Calculated properties

[DFT (r2SCAN)] m-ZrO2, Ga-La pair (Ga_{Zr}–La_{Zr}), minimum-energy configuration at every charge state (remark: not checked against measurements): lowest eigenvalue of the elastic dipole tensor in charge state -2, with the Fermi level at the VBM (positive for lattice expansion) = 4.1 eV, elastic dipole tensor, middle principal component, q = -2, EF at VBM, positive if the defect expands the lattice = 11.0 eV, maximum principal elastic dipole, charge -2, EF − E_VBM = 0 (positive for expansion) = 26.3 eV